Simulation summary

Compound	Space group	System	Theory	Remark	Result
Ru2CoNi2Al5	#99	neutral vacant Co site, 40 atoms per supercell	r²SCAN+rVV10	-	density of states within about 0.4 eV of the Fermi level 0.393 states/eV per atom; spin polarisation near the Fermi level 3.68 %; net spin moment of the cell 1.134 μB; largest spin moment on one atom 0.781 μB
Ag9In2Bi	#123	neutral C interstitial defect, 24 atoms per supercell	HSE06 hybrid DFT	-	density of states within about 0.4 eV of the Fermi level 0.237 states/eV per atom
Fe2CrCSn	#123	Mn replacing Cr, dopant: Mn, 25%	AM05	-	density of states within about 0.4 eV of the Fermi level 0.969 states/eV per atom; spin polarisation near the Fermi level -24.47 %; net spin moment of the cell 11.74 μB; largest spin moment on one atom 1.672 μB
Ca5Bi3	#193	As replacing Bi, 1-in-12 replacement	DFT-LDA	-	density of states within about 0.4 eV of the Fermi level 0.324 states/eV per atom
Sc2Hf3Co2	P-1	-	WC	-	density of states within about 0.4 eV of the Fermi level 1.122 states/eV per atom
MgLaSn2	#121	Au replacing Mg, 1-in-8 replacement	MGGAC	-	density of states within about 0.4 eV of the Fermi level 0.282 states/eV per atom
A15 Zr3Au	Pm-3n	-	HSE06 hybrid DFT	-	density of states within about 0.4 eV of the Fermi level 0.637 states/eV per atom
YSi2	#191	As replacing Si, dopant: As, 4.17%	BEEF-vdW	-	density of states within about 0.4 eV of the Fermi level 0.513 states/eV per atom
TiCoNi6	P4/mmm	-	DFT (PBEsol)	-	density of states within about 0.4 eV of the Fermi level 1.122 states/eV per atom; spin polarisation near the Fermi level -56.31 %; largest spin moment on one atom 1.892 μB
MnFe3PtNi3	#44	-	MGGAC	-	density of states within about 0.4 eV of the Fermi level 0.632 states/eV per atom; spin polarisation near the Fermi level -59.48 %; largest spin moment on one atom 3.585 μB
ZrTa2AlC2	#194	Hf replacing Zr, 1-in-8 replacement	MS0	-	density of states within about 0.4 eV of the Fermi level 0.279 states/eV per atom
Sn3Ge2Si7	Cm	-	TM	-	density of states within about 0.4 eV of the Fermi level 0.108 states/eV per atom
BaO2F	#160	neutral native F interstitial, 32 atoms per supercell	r2SCAN meta-GGA	-	density of states within about 0.4 eV of the Fermi level 0.731 states/eV per atom
Sc4FeCoSi2Ge2	#8	-	HSE06 hybrid DFT	-	density of states within about 0.4 eV of the Fermi level 0.414 states/eV per atom; energy of mixing from Sc2FeSiGe and Sc2CoSiGe in the C2/m structure -1.628 meV/atom
Ba2ScTiO6	#225	neutral vacant Ba site, 30 atoms per supercell	r2SCAN meta-GGA	-	density of states within about 0.4 eV of the Fermi level 0.498 states/eV per atom; spin polarisation near the Fermi level -80.67 %; net spin moment of the cell 5 μB; largest spin moment on one atom 0.369 μB
Ge3Si7C2	P3m1	-	GFN1-xTB (tight binding)	-	density of states within about 0.4 eV of the Fermi level 0.145 states/eV per atom
Hf2Ti5N7	R-3m	P substituting for N (site 4 of 4), 14.3% P	SCAN+rVV10	-	density of states within about 0.4 eV of the Fermi level 0.418 states/eV per atom
V2Ru3Fe3	#160	-	DFT (PBEsol)	-	density of states within about 0.4 eV of the Fermi level 0.836 states/eV per atom; spin polarisation near the Fermi level -7.92 %; largest spin moment on one atom 2.909 μB
Fe4CoPd2Ni	#139	-	DFT-LDA	-	density of states within about 0.4 eV of the Fermi level 1.088 states/eV per atom; spin polarisation near the Fermi level -25.24 %; largest spin moment on one atom 2.616 μB
AgGaTe2	#160	neutral vacant Te site (next to 1 Ag and 3 Ga), 28 atoms per supercell	optB88-vdW	-	density of states within about 0.4 eV of the Fermi level 0.462 states/eV per atom
ordered Hf0.5Zr0.5Sb0.5As0.5	#164	neutral native Sb interstitial, 32 atoms per supercell	SOGGA11	-	density of states within about 0.4 eV of the Fermi level 0.406 states/eV per atom
LaPd4AlIn	#119	-	r2SCAN meta-GGA	-	density of states within about 0.4 eV of the Fermi level 0.411 states/eV per atom; energy of mixing from LaPd4In2 and LaPd4Al2 in the I4/mmm structure 14.76 meV/atom
C15 TaCo2	#227	Nb replacing Co, 1-in-16 replacement	r2SCAN meta-GGA	-	density of states within about 0.4 eV of the Fermi level 1.031 states/eV per atom; spin polarisation near the Fermi level -1.91 %; net spin moment of the cell 23.9 μB; largest spin moment on one atom 1.561 μB
Ni2B	I4/mcm	-	rMS-RPBEl	-	density of states within about 0.4 eV of the Fermi level 0.641 states/eV per atom
MgSc6Ir5	#12	-	r²SCAN+rVV10	-	density of states within about 0.4 eV of the Fermi level 0.332 states/eV per atom
BaMg2Ga6	Immm	Sr substituting for Ba, 1 in 4	r²SCAN+D3(BJ)-ATM	-	density of states within about 0.4 eV of the Fermi level 0.293 states/eV per atom
HfRhP	#157	neutral Rh antisite on the Hf site, 27 atoms per supercell	r2SCAN meta-GGA	-	density of states within about 0.4 eV of the Fermi level 0.486 states/eV per atom
Hf4AlGe7	#5	-	r2SCAN meta-GGA	-	density of states within about 0.4 eV of the Fermi level 0.208 states/eV per atom
BaPt4In	#216	neutral He interstitial defect, 24 atoms per supercell	r2SCAN meta-GGA	doubtful	density of states within about 0.4 eV of the Fermi level 0.359 states/eV per atom
Zr3GeN2	#194	neutral vacant Ge site, 36 atoms per supercell	HSE06 hybrid DFT	-	density of states within about 0.4 eV of the Fermi level 0.306 states/eV per atom
Ti2AgAl3	#166	Hg replacing Al, 1-in-12 replacement	DFT-LDA	-	density of states within about 0.4 eV of the Fermi level 0.954 states/eV per atom; net spin moment of the cell 0.002 μB; largest spin moment on one atom 0.001 μB
BiSb2Te4	#166	neutral vacant Bi site, 28 atoms per supercell	rVV10	-	density of states within about 0.4 eV of the Fermi level 0.247 states/eV per atom